## fluorinated monoclinic HfO2(-111), with 18.3 F per nm², reaction Hf* + 4 F* + 3 SiCl4(g) → Hf vacancy + HfFCl3(g) + 3 SiFCl3(g) at a top Hf atom (originally bonded to already come out onto the surface, 6.3 Å from its site, and has 6 F), in a rebuilt form of the surface, 1.31 nm² cell
ωB97M-V//r²SCAN+rVV10 results
remark: r2SCAN+rVV10 missed its lab check on which materials etch; the surface has many rebuilt forms, and lower ones may exist; the surface is metastable, as it has a lower form
overall reaction energy per atom removed: 1.94 eV

## fluorinated (111)-oriented slab of bixbyite In2O3 with 3.4 × 10¹⁴ fluorine atoms per cm², reaction In* + 3 F* + CO(g) → In vacancy + InF3(CO)(g) at a top In atom (originally bonded to 3 O and 3 F), surface unit cell of 1.78 nm²
ωB97M-V//r²SCAN+rVV10 results
remark: not checked against measurements
overall reaction energy per atom removed: 6.19 eV

## alpha-AlF3 (01-12) slab with one surplus AlF3 formula unit on the surface, reaction Al* + 3 F* + 3 C2H6(g) → Al(C2H5)3(g) + 3 HF(g) at the added Al atom (originally bonded to 5 F), surface unit cell of 1.92 nm²
rev-vdW-DF2//r²SCAN+rVV10 results
remark: r2SCAN+rVV10 missed its lab check on which materials etch
overall reaction energy per atom removed: 8.84 eV

## fluorinated anatase TiO2(101), with 10.3 F per nm², reaction Ti* + 4 F* + 2 HCl(g) → Ti vacancy + TiF2Cl2(g) + 2 HF(g) at a top Ti atom (originally bonded to 4 O and 2 F), 1.16 nm² cell
ωB97M-V//r²SCAN+rVV10 results
remark: r2SCAN+rVV10 missed its lab check on which materials etch
overall reaction energy per atom removed: 4.08 eV

## β-ZrF4(100) with one extra ZrF4 unit, reaction Zr* + 4 F* + 4 CH4(g) → Zr(CH3)4(g) + 4 HF(g) at the added Zr atom (originally bonded to 6 F), surface unit cell of 1.54 nm²
r²SCAN+rVV10 results
remark: this method missed its lab check on which materials etch
overall reaction energy per atom removed: 12.04 eV

## fluorinated rutile SnO2(110) (9.3 F/nm²), reaction Sn* + 4 F* + 2 SiH4(g) → Sn vacancy + SnH2F2(g) + 2 SiH3F(g) at a top Sn atom (originally bonded to 5 O and 1 F), surface unit cell of 1.29 nm²
ωB97M-V//r²SCAN+rVV10 results
remark: r2SCAN+rVV10 missed its lab check on which materials etch; sensitive to the slab's thickness
overall reaction energy per atom removed: 4.08 eV

## CaF2 (111), reaction Ca* + 2 F* + 2 NH3(g) → Ca vacancy + CaF2(NH3)2(g) at a top Ca atom (originally bonded to 7 F), surface unit cell of 1.52 nm²
HSE06-D3(BJ)//r²SCAN+rVV10 results
remark: not checked against measurements
overall reaction energy per atom removed: 4.62 eV

## fluorinated β-Ga2O3(010), with 11.6 F per nm², reaction Ga* + 3 F* + PEt3(g) → Ga vacancy + GaF3(PEt3)(g) at a top Ga atom (originally bonded to 3 F and 2 O), 1.37 nm² cell
rev-vdW-DF2//r²SCAN+rVV10 results
remark: not checked against measurements; the surface is metastable, as it has a lower form
overall reaction energy per atom removed: 2.20 eV